DFT results

1. H atom loss from gas-phase Rh(O)H⁻ to give RhO⁻: ωB97M-V//ωB97X-D3(BJ) (remark: not checked against measurements; a ground state's spin is unsure) dissociation energy at 0 K 3.01 eV
2. gas-phase fragmentation of precursor ion AuCl(PH₃)⁺ to product ion AuCl⁺ and neutral PH₃: ωB97M-V//ωB97X-D3(BJ) (remark: not checked against measurements) dissociation energy at 0 K 3.05 eV